DFT results

- BaLaZn₂Si₂ (space group P3̄m1, trigonal): DFT-r2SCAN formation energy -0.60 eV per atom